Relaxed structures from a DFT study of NiAl (Pm-3m); under a constant hydrostatic tension of 2 GPa, in shear on (110) along [001]

They can include metastable forms, forms that only their symmetry keeps from distorting, and reference structures, such as a clean host or a free molecule. Many lattices were held, and may come from another functional.

The crystal (NiAl), relaxed in r2SCAN with its shear strain held at 1.4% and its other strains free, under a hydrostatic tension of 2 GPa:
{"group": "C2/m", "cell": {"a": 4.063, "b": 4.061, "c": 2.871, "beta": 90.8}, "sites": [["Al", "2d", 0, 0.5, 0.5], ["Ni", "2a", 0, 0, 0]]}

The crystal (NiAl), relaxed in r2SCAN with its shear strain held at 3.5% and its other strains free, under a hydrostatic tension of 2 GPa:
{"group": "C2/m", "cell": {"a": 4.073, "b": 4.061, "c": 2.867, "beta": 92.0}, "sites": [["Al", "2d", 0, 0.5, 0.5], ["Ni", "2a", 0, 0, 0]]}

The crystal (NiAl), relaxed in r2SCAN with its shear strain held at 7% and its other strains free, under a hydrostatic tension of 2 GPa:
{"group": "C2/m", "cell": {"a": 4.109, "b": 4.066, "c": 2.853, "beta": 93.97}, "sites": [["Al", "2d", 0, 0.5, 0.5], ["Ni", "2a", 0, 0, 0]]}

The crystal (NiAl), relaxed in r2SCAN with its shear strain held at 10.5% and its other strains free, under a hydrostatic tension of 2 GPa:
{"group": "C2/m", "cell": {"a": 4.162, "b": 4.072, "c": 2.833, "beta": 95.88}, "sites": [["Al", "2d", 0, 0.5, 0.5], ["Ni", "2a", 0, 0, 0]]}

The crystal (NiAl), relaxed in r2SCAN with its shear strain held at 14% and its other strains free, under a hydrostatic tension of 2 GPa:
{"group": "C2/m", "cell": {"a": 4.231, "b": 4.078, "c": 2.813, "beta": 97.72}, "sites": [["Al", "2d", 0, 0.5, 0.5], ["Ni", "2a", 0, 0, 0]]}

The crystal (NiAl), relaxed in r2SCAN with its shear strain held at 17.5% and its other strains free, under a hydrostatic tension of 2 GPa:
{"group": "C2/m", "cell": {"a": 4.313, "b": 4.084, "c": 2.791, "beta": 99.48}, "sites": [["Al", "2d", 0, 0.5, 0.5], ["Ni", "2a", 0, 0, 0]]}

The crystal (NiAl), relaxed in r2SCAN with its shear strain held at 21% and its other strains free, under a hydrostatic tension of 2 GPa:
{"group": "C2/m", "cell": {"a": 4.403, "b": 4.089, "c": 2.769, "beta": 101.17}, "sites": [["Al", "2d", 0, 0.5, 0.5], ["Ni", "2a", 0, 0, 0]]}

The crystal (NiAl), relaxed in r2SCAN with its shear strain held at 28% and its other strains free, under a hydrostatic tension of 2 GPa:
{"group": "C2/m", "cell": {"a": 4.592, "b": 4.098, "c": 2.732, "beta": 104.34}, "sites": [["Al", "2d", 0, 0.5, 0.5], ["Ni", "2a", 0, 0, 0]]}

The crystal (NiAl), relaxed in r2SCAN with its shear strain held at 31.5% and its other strains free, under a hydrostatic tension of 2 GPa:
{"group": "C2/m", "cell": {"a": 4.692, "b": 4.108, "c": 2.712, "beta": 105.82}, "sites": [["Al", "2d", 0, 0.5, 0.5], ["Ni", "2a", 0, 0, 0]]}

The crystal (NiAl), relaxed in r2SCAN with its shear strain held at 24.5% and its other strains free, under a hydrostatic tension of 2 GPa:
{"group": "C2/m", "cell": {"a": 4.495, "b": 4.094, "c": 2.749, "beta": 102.79}, "sites": [["Al", "2d", 0, 0.5, 0.5], ["Ni", "2a", 0, 0, 0]]}

The crystal (NiAl), relaxed in PBEsol with its shear strain held at 1.4% and its other strains free, under a hydrostatic tension of 2 GPa:
{"group": "C2/m", "cell": {"a": 4.069, "b": 4.067, "c": 2.875, "beta": 90.8}, "sites": [["Al", "2d", 0, 0.5, 0.5], ["Ni", "2a", 0, 0, 0]]}

The crystal (NiAl), relaxed in PBEsol with its shear strain held at 3.5% and its other strains free, under a hydrostatic tension of 2 GPa:
{"group": "C2/m", "cell": {"a": 4.079, "b": 4.067, "c": 2.871, "beta": 92.0}, "sites": [["Al", "2d", 0, 0.5, 0.5], ["Ni", "2a", 0, 0, 0]]}

The crystal (NiAl), relaxed in PBEsol with its shear strain held at 7% and its other strains free, under a hydrostatic tension of 2 GPa:
{"group": "C2/m", "cell": {"a": 4.115, "b": 4.071, "c": 2.857, "beta": 93.97}, "sites": [["Al", "2d", 0, 0.5, 0.5], ["Ni", "2a", 0, 0, 0]]}

The crystal (NiAl), relaxed in PBEsol with its shear strain held at 10.5% and its other strains free, under a hydrostatic tension of 2 GPa:
{"group": "C2/m", "cell": {"a": 4.17, "b": 4.076, "c": 2.838, "beta": 95.88}, "sites": [["Al", "2d", 0, 0.5, 0.5], ["Ni", "2a", 0, 0, 0]]}

The crystal (NiAl), relaxed in PBEsol with its shear strain held at 14% and its other strains free, under a hydrostatic tension of 2 GPa:
{"group": "C2/m", "cell": {"a": 4.24, "b": 4.08, "c": 2.817, "beta": 97.72}, "sites": [["Al", "2d", 0, 0.5, 0.5], ["Ni", "2a", 0, 0, 0]]}

The crystal (NiAl), relaxed in PBEsol with its shear strain held at 17.5% and its other strains free, under a hydrostatic tension of 2 GPa:
{"group": "C2/m", "cell": {"a": 4.322, "b": 4.085, "c": 2.795, "beta": 99.48}, "sites": [["Al", "2d", 0, 0.5, 0.5], ["Ni", "2a", 0, 0, 0]]}

The crystal (NiAl), relaxed in PBEsol with its shear strain held at 21% and its other strains free, under a hydrostatic tension of 2 GPa:
{"group": "C2/m", "cell": {"a": 4.412, "b": 4.087, "c": 2.776, "beta": 101.16}, "sites": [["Al", "2d", 0, 0.5, 0.5], ["Ni", "2a", 0, 0, 0]]}

The crystal (NiAl), relaxed in PBEsol with its shear strain held at 28% and its other strains free, under a hydrostatic tension of 2 GPa:
{"group": "C2/m", "cell": {"a": 4.604, "b": 4.098, "c": 2.737, "beta": 104.32}, "sites": [["Al", "2d", 0, 0.5, 0.5], ["Ni", "2a", 0, 0, 0]]}

The crystal (NiAl), relaxed in PBEsol with its shear strain held at 24.5% and its other strains free, under a hydrostatic tension of 2 GPa:
{"group": "C2/m", "cell": {"a": 4.506, "b": 4.091, "c": 2.757, "beta": 102.78}, "sites": [["Al", "2d", 0, 0.5, 0.5], ["Ni", "2a", 0, 0, 0]]}

The crystal (NiAl), relaxed in RPBE with its shear strain held at 1.4% and its other strains free, under a hydrostatic tension of 2 GPa:
{"group": "C2/m", "cell": {"a": 4.145, "b": 4.143, "c": 2.929, "beta": 90.8}, "sites": [["Al", "2d", 0, 0.5, 0.5], ["Ni", "2a", 0, 0, 0]]}

The crystal (NiAl), relaxed in RPBE with its shear strain held at 3.5% and its other strains free, under a hydrostatic tension of 2 GPa:
{"group": "C2/m", "cell": {"a": 4.155, "b": 4.143, "c": 2.925, "beta": 92.0}, "sites": [["Al", "2d", 0, 0.5, 0.5], ["Ni", "2a", 0, 0, 0]]}

The crystal (NiAl), relaxed in RPBE with its shear strain held at 7% and its other strains free, under a hydrostatic tension of 2 GPa:
{"group": "C2/m", "cell": {"a": 4.192, "b": 4.146, "c": 2.912, "beta": 93.97}, "sites": [["Al", "2d", 0, 0.5, 0.5], ["Ni", "2a", 0, 0, 0]]}

The crystal (NiAl), relaxed in RPBE with its shear strain held at 10.5% and its other strains free, under a hydrostatic tension of 2 GPa:
{"group": "C2/m", "cell": {"a": 4.249, "b": 4.152, "c": 2.892, "beta": 95.88}, "sites": [["Al", "2d", 0, 0.5, 0.5], ["Ni", "2a", 0, 0, 0]]}

The crystal (NiAl), relaxed in RPBE with its shear strain held at 14% and its other strains free, under a hydrostatic tension of 2 GPa:
{"group": "C2/m", "cell": {"a": 4.321, "b": 4.158, "c": 2.87, "beta": 97.71}, "sites": [["Al", "2d", 0, 0.5, 0.5], ["Ni", "2a", 0, 0, 0]]}

The crystal (NiAl), relaxed in RPBE with its shear strain held at 17.5% and its other strains free, under a hydrostatic tension of 2 GPa:
{"group": "C2/m", "cell": {"a": 4.406, "b": 4.162, "c": 2.849, "beta": 99.47}, "sites": [["Al", "2d", 0, 0.5, 0.5], ["Ni", "2a", 0, 0, 0]]}

The crystal (NiAl), relaxed in RPBE with its shear strain held at 21% and its other strains free, under a hydrostatic tension of 2 GPa:
{"group": "C2/m", "cell": {"a": 4.5, "b": 4.164, "c": 2.829, "beta": 101.15}, "sites": [["Al", "2d", 0, 0.5, 0.5], ["Ni", "2a", 0, 0, 0]]}

The crystal (NiAl), relaxed in RPBE with its shear strain held at 28% and its other strains free, under a hydrostatic tension of 2 GPa:
{"group": "C2/m", "cell": {"a": 4.699, "b": 4.174, "c": 2.791, "beta": 104.29}, "sites": [["Al", "2d", 0, 0.5, 0.5], ["Ni", "2a", 0, 0, 0]]}

The crystal (NiAl), relaxed in RPBE with its shear strain held at 24.5% and its other strains free, under a hydrostatic tension of 2 GPa:
{"group": "C2/m", "cell": {"a": 4.597, "b": 4.167, "c": 2.81, "beta": 102.76}, "sites": [["Al", "2d", 0, 0.5, 0.5], ["Ni", "2a", 0, 0, 0]]}
